Computed values

Task: estimate the PBE0-D3(BJ)//ωB97X-D3(BJ) result for the ionizing electron–GeF(OH) collision in the gas phase that yields the GeF cation, a neutral OH fragment and 2 free electrons (remark: not checked against measurements).
Answer: thermochemical threshold energy at 0 K 12.06 eV

Task: estimate the rev-vdW-DF2 result for Ta(CH3O)5(ads) on Al3Ta(110) with Al termination (remark: this method missed its lab check; some starts fell apart, so it may be short-lived).
Answer: adsorption energy (negative if bound) -3.40 eV and formation energy (against Ta(s), CH4(g), H2O(g) and H2(g)) -1.39 eV

Task: estimate the RPBE result for N at the Σ5 (210)[001] symmetric tilt grain boundary in fcc Rh (1.24 solute atoms per nm²) (remark: the same calculation in r2SCAN missed its lab check).
Answer: segregation energy from its most stable site in bulk Rh (negative if bound) (most stable site) -1.05 eV

Q: What does r²SCAN give for an O atom (bonded to 3 In and 1 Zn; 3.71 Å from the defect) at an O vacancy (charge 0; the missing O was bonded to 4 In; nearest metals In at 1.7 Å, In at 2.2 Å, In at 2.3 Å, In at 2.6 Å and Zn at 3.1 Å) in amorphous In-Zn oxide (In:Zn = 1:1) (remark: such values missed their lab check; a learned potential made the glass; includes a lasting rearrangement of the glass)?
A: The quadrupole coupling C_Q of ¹⁷O is -1.74 MHz and the field-gradient asymmetry η is 0.82.

Q: What does RPBE//rev-vdW-DF2 give for the reaction SiH2F2* → SiHF2* + H* on Si-terminated hexagonal MoSi2(10-11) (remark: not checked against measurements; the surface itself rearranges; a pose with a barely broken bond is lower)?
A: The reaction energy (each species adsorbed separately) is -0.27 eV.

Task: estimate the ωB97X-D3(BJ) result for gaseous CHF2CF2CHF2⁺ (doublet, cation of: 1,1,2,2,3,3-hexafluoropropane).
Answer: zero-point energy 1.536 eV

Q: What does r²SCAN+rVV10//rev-vdW-DF2 give for SiHOCH3 bound to the Si-terminated (210) face of HfSi (unit cell with b < c < a) (remark: the same calculation in rev-vdW-DF2 missed its lab check)?
A: The formation energy (against CH4(g), H2O(g), SiH4(g) and H2(g)) is -0.61 eV.

Task: estimate the rev-vdW-DF2 result for antiparallel bilayer PtSe2 sliding from AbC AcB to AbC BaC stacking (biaxially strained by +4%, stacking written from the bottom layer up, anion sites capitalized) (remark: not checked against measurements).
Answer: lattice constant (fixed at the lone layer's with this strain) 3.861 Å, change in the electrostatic potential step (vacuum above minus below) -157.9 mV, switchable 2D polarization (half the magnitude of the change in the vertical dipole per area) 0.699 pC/m, 2D elastic constant C11 of one layer 63.4 N/m and 2D elastic constant C12 of one layer 10.7 N/m

Q: What does r²SCAN-D4//ωB97X-D3(BJ) give for the gas-phase dissociative ionization e⁻ + MeOCH2CH2OMe → CH3OCH2CH2O + CH3⁺ + 2 e⁻ (parent molecule: 1,2-dimethoxyethane)?
A: The thermochemical threshold energy at 0 K is 13.26 eV.

Task: estimate the LDA result for polar orthorhombic (Pca21) Hf0.5Zr0.5O2 with Lu on 6.25% of the cation sites and compensating vacancies on 1.56% of the O sites ((111) film at 0% biaxial strain, one quasi-random Hf15Zr15Lu2O63 cell, single domain, axis 1 the long one and 3 along the polarization as counted from fluorite) (remark: not checked against measurements).
Answer: piezoelectric constant d33,f of a clamped film (along its normal) -1.33 pm/V

Task: estimate the PBE0-D3(BJ)//ωB97X-D3(BJ) result for gaseous Mo(iPrCp)H2⁺ (triplet, rearranged, cation of: dihydrido(isopropylcyclopentadienyl)molybdenum).
Answer: electronic energy of the singlet relative to the triplet 0.22 eV and electronic energy of the quintet relative to the triplet 0.31 eV

Q: What does rev-vdW-DF2 give for Cu 6-mer on clean Ge(100) reconstructed p(2×2) with buckled dimers (most favorable adsorption geometry found, cluster unreacted with the surface) (remark: the same calculation in r2SCAN+rVV10 missed its lab check; an atom lies within the surface)?
A: The energy per atom relative to the bulk metal is 0.59 eV, the binding energy per atom against free atoms (positive if bound) is 3.01 eV, the energy to split into adsorbed clusters of 4 and 2 atoms is 0.35 eV and the energy to split into adsorbed clusters of 3 and 3 atoms is 0.07 eV.

Task: estimate the r²SCAN-D4/SMD//B3LYP-D4 with 12 explicit outer waters result for the aqueous half-reaction [Cu(C2H4NO2)2(H2O)] + e⁻ ⇌ [Cu(C2H4NO2)2]⁻ + H2O (ligand, in any protonation state: glycinate) (remark: the method's mean absolute error on like measurements is 0.30 V).
Answer: standard reduction potential vs SHE -0.38 V

Q: What does HSE06 on r²SCAN geometries give for a Ga atom (with a share of the trapped electrons; neighbours O at 1.83, 1.86 and 1.89 Å; nearest metal In at 2.63 Å; 3.99 Å from the defect) at interstitial H (charge -1; as a hydroxyl; nearest metals Ga at 2.2 Å, Ga at 2.3 Å, Ga at 2.6 Å, Zn at 2.7 Å and Ga at 2.8 Å) in amorphous InGaZnO4 (cooled at 270 K/ps) (remark: such values missed their lab check; a learned potential made the glass; metals trap two of the electrons, and in HSE06 such forms are almost never as stable as charge +1; includes a lasting rearrangement of the glass; the sign means little, as η is near 1)?
A: The quadrupole coupling C_Q of ⁷¹Ga is 9.4 MHz and the field-gradient asymmetry η is 0.98.

Q: What does PBEsol on rescaled r²SCAN geometries give for cleavage through a sheet of Re on Cu sites in the (111) plane of Cu (space group Fm-3m) (4.52 Re per nm² or 1 per 4 primitive cells of the plane, neutral cell, cut between atomic planes 2.06 Å apart) (remark: not checked against measurements; may be of another magnetic state)?
A: The relaxed work of separation (both faces together) is 3.67 J/m².

Task: estimate the harmonic transition-state theory on optB88-vdW//rev-vdW-DF2 result for Ti(CH3)* + H* → Ti* + CH4* on TiN(100) (mixed N/Ti termination) (remark: the same calculation in rev-vdW-DF2 missed its lab check on barriers; the saddle is only one stage's, and another may be higher; DFT didn't follow the whole path).
Answer: log10 of the backward rate constant in s⁻¹ (300 °C, per site at unit coverages) 10.1